{"formula": "filled skutterudite Fe4LaP12", "case": "(001) in-plane biaxial strain of +2.25%, no out-of-plane cell relaxation", "xc": "r2SCAN+rVV10", "mean in-plane stress, positive in tension [GPa]": 8.512}
{"formula": "Ba3B2N4", "sg": "P212121", "case": "+2.4% biaxial strain in the (001) plane", "xc": "PBEsol", "mean in-plane stress, positive in tension [GPa]": 2.095}